Calculated properties

| Crystal | Symmetry | observed | Theory | Remark | Result |
|---|---|---|---|---|---|
| Mg2AgAu2 | P4/mbm | - | DFT-r2SCAN | - | elastic constant C11 115 GPa; elastic constant C12 88.7 GPa; elastic constant C13 71.6 GPa; elastic constant C33 81.4 GPa; elastic constant C44 38.8 GPa; elastic constant C66 30.1 GPa |
| NiFe₂Cr | I4/mmm | - | DFT-r2SCAN | metallic, and in good metals electrons carry most of the heat | ratio of bulk to shear moduli (K/G) 1.72; P-wave velocity VP 5.94 km/s; transverse acoustic velocity 3.40 km/s; Debye sound velocity vD 3.78 km/s; Debye characteristic temperature 495 K; κph,min 1.4 W/(m K) |
| Ir₂Ni₄Fe | C2/m | - | DFT-r2SCAN | - | number of electrons in occupied 3d states per Fe atom 6.5; mean energy of the filled iron 3d states measured from the Fermi level -3.39 eV; number of electrons in occupied 3d states per Ni atom 8.8; mean energy of the filled nickel 3d states measured from the Fermi level -2.24 eV; number of electrons in occupied 5d states per Ir atom 8.1; mean energy of the filled iridium 5d states measured from the Fermi level -3.48 eV |
| BiSr₂SbO₆ | C2/m | - | DFT-r2SCAN | - | effective mass of electrons 0.45 m₀ |
| SrLaAuSn | F-43m | - | DFT-r2SCAN | - | elastic constant C11 89.7 GPa; elastic constant C12 31.0 GPa; elastic constant C44 22.2 GPa |
| AlMnAg₂Se₄ | I-4 | - | DFT-HSE06 | - | calculated band gap in one spin channel 3.11 eV |
| PdLaO₃ | R-3c | - | DFT-r2SCAN | - | absorption cross section per particle volume (C_abs/V) for a small sphere immersed in water, 400 to 700 nm 25 μm²/μm³; absorption cross section per particle volume (C_abs/V) for a small sphere immersed in water, 700 to 1350 nm 13 μm²/μm³ |
| TaFrN₂ | I-42d | - | DFT-r2SCAN | - | first-neighbor distance r(Ta–N) 1.93 Å; first-neighbor distance r(Fr–N) 3.63 Å |
| C₅H₅NICl | P-1 | - | r2SCAN+rVV10 | - | ⟨q_Bader⟩(C) 0.23 e; ⟨q_Bader⟩(H) 0.22 e; ⟨q_Bader⟩(N) -1.35 e; ⟨q_Bader⟩(I) -0.70 e; ⟨q_Bader⟩(Cl) -0.20 e |
| WV₂TlO₈ | C2/m | - | DFT-HSE06 | - | calculated Eg 0.00 eV |
| ICl₃ | P-1 | - | r2SCAN+rVV10 | - | slope of Eg versus pressure -114 meV/GPa; calculated band-gap deformation potential dE_g/d ln V 1.35 eV; calculated change in the smallest direct energy gap per unit volumetric strain 1.41 eV; bulk modulus under hydrostatic loading 11.8 GPa |
| AuNiSe₂ | P2₁/m | - | DFT-r2SCAN | - | first-neighbor distance r(Ni–Se) 2.42 Å; first-neighbor distance r(Au–Se) 2.43 Å |
| Ga₂PdNiCa | I-4m2 | - | DFT-r2SCAN | - | density of states at the Fermi level 0.52 per eV per atom |
| Al₂Ga₂Zn₅ | Imma | - | DFT-r2SCAN | - | ε2^inter(3 eV) 9.1; ε2^inter(5 eV) 1.7 |
| Ni₇Fe₅ | C2/m | - | DFT-r2SCAN | - | number of electrons in occupied 3d states per Fe atom 6.7; mean energy of the filled iron 3d states measured from the Fermi level -3.12 eV; number of electrons in occupied 3d states per Ni atom 8.8; mean energy of the filled nickel 3d states measured from the Fermi level -2.32 eV |
| CuRe₂N₄H₁₂O₈ | P-1 | - | r2SCAN+U+rVV10 | - | magnitude of the Re quadrupole coupling constant 411 MHz; maximum rhenium nuclear quadrupole resonance (NQR) frequency 121 MHz |
| Pd3AgB | Amm2 | - | DFT-r2SCAN | - | average QTAIM atomic volume of Pd 16.2 Å³; average QTAIM atomic volume of Ag 16.2 Å³; average QTAIM atomic volume of B 6.0 Å³ |
| Bi₂Cd | C2/m | - | r2SCAN+rVV10 | - | ⟨q_Bader⟩(Cd) 0.13 e; ⟨q_Bader⟩(Bi) -0.07 e |
| ZnAu₄Y₂ | C2/m | - | DFT-r2SCAN | - | plasma energy ħω_p 4.06 eV; rms band velocity at the Fermi level 5.62 ×10⁵ m/s; bulk resistivity × electron mean free path 18.0 ×10⁻¹⁶ Ω m²; lowest Drude plasma frequency 3.09 eV; largest principal value of ωp 4.93 eV; ρ0λ along the best axis 12.9 ×10⁻¹⁶ Ω m² |
| Sb₂S₃ | P2₁/c | Sb2S3 (Pnma): bulk modulus 26.9 GPa | r2SCAN+rVV10 | - | bulk modulus B0 20 GPa |
| In₂AgSr₃Ba₃ | P-62m | - | DFT-r2SCAN | - | volume magnetization μ0M 0.040 T; spin polarization ratio at the Fermi level -44 % |
| FeTaTi₄ | C2/m | - | DFT-r2SCAN | - | volume magnetization μ0M 0.057 T; spin polarization ratio at the Fermi level 17 % |
| Sc₄AsS₂ | Cmcm | - | DFT-r2SCAN | - | ε2^inter(0.5 eV) 68; ε2^inter(0.75 eV) 42; ε2^inter(1 eV) 27; ε2^inter(1.25 eV) 18; ε2^inter(1.5 eV) 15; ε2^inter(2 eV) 11 |
| Bi2MnInO6 | P1 | - | r2SCAN+U | - | number of electrons in occupied 6s states per Bi atom 1.7; occupied Bi 6s band center relative to the valence band maximum -8.79 eV; number of electrons in occupied 6p states per Bi atom 1.4; occupied Bi 6p band center relative to the valence band maximum -3.90 eV; number of electrons in occupied 3d states per Mn atom 4.9; occupied Mn 3d band center relative to the valence band maximum -3.59 eV |